compound & symmetry & case & theory & remark & surface energy [J/m²] \\
\hline
BaZnGa (11-20) surface & #194 & t_film = 8.7 Å & r²SCAN+SOC & - & 0.72 \\
ScHfRhCo (110) surface & #216 & t_film = 11.2 Å & HISS & doubtful: it includes the strain energy of another functional's geometry & 2.01 \\
InGa2Sn (101) surface & #129 & t_film = 12.3 Å & r²SCAN & doubtful: it includes the strain energy of another functional's geometry & 0.28 \\
CaLaPTe & R3m & (11-20) surface, 15.1 Å film & HSE & - & 0.91 \\
MnAgAl2 (110) surface & #123 & t_film = 7.9 Å & GGA-PBEsol & - & 1.66 \\
CaPtAl4 (110) surface & #63 & t_film = 12.1 Å & HSE & doubtful: it includes the strain energy of another functional's geometry & 1.32 \\
ordered CdS0.8Te0.2 (100) surface & #119 & t_film = 4.2 Å & r²SCAN & - & 0.34 \\
Ba3Sr2In4 (10-11) surface & #164 & t_film = 13.8 Å & r²SCAN & - & 0.54 \\
RhPtNiGa & F-43m & (110) surface, 6.3 Å film & GGA-PBEsol & - & 1.84 \\
Rb4OBr2 & I4/mmm & (001) surface, 8.5 Å film & r²SCAN & - & 0.09 \\
Ca2CdSb2 (010) surface & #62 & t_film = 4.6 Å & r²SCAN & - & 0.69 \\
ScNiC2 (100) surface & #129 & t_film = 10.0 Å & DFT-LDA & doubtful: it includes the strain energy of another functional's geometry & 2.49 \\
NiCu (001) surface & #12 & t_film = 4.2 Å & GGA-PBEsol & - & 2.15 \\
HfVGe (100) surface & #129 & t_film = 11.0 Å & HSE & doubtful: it includes the strain energy of another functional's geometry & 2.68 \\
Ti2CSb (11-20) surface & #166 & t_film = 9.6 Å & r²SCAN+rVV10 & - & 1.93 \\
Co4Pd (11-20) surface & #166 & t_film = 8.9 Å & HSE & doubtful: it includes the strain energy of another functional's geometry & 1.44 \\
BaZn2AlGe (100) surface & #107 & t_film = 13.3 Å & HISS+SOC & doubtful: it includes the strain energy of another functional's geometry & 0.81 \\
InSnSb (11-20) surface & #186 & t_film = 8.5 Å & r²SCAN & - & 0.38 \\
ScAu8Ga2 (001) surface & #12 & t_film = 19.4 Å & r²SCAN & doubtful: it includes the strain energy of another functional's geometry & 0.78 \\
Sc4GeO8 & C2/m & (100) surface, 5.0 Å film & r²SCAN & - & 1.18 \\
Mg3RuRh2Sn3 (10-10) surface & #189 & t_film = 19.5 Å & GGA-PBEsol & - & 1.38 \\
Ti3InN & C2/m & (100) surface, 17.7 Å film & PET-OMAD-S (machine-learned potential) & - & 1.60 \\
Co5Cu (11-20) surface & #187 & t_film = 6.2 Å & MEAM (force field) & - & 2.03 \\
LaRu2GeP (100) surface & #107 & t_film = 8.3 Å & r²SCAN+SOC & - & 1.75 \\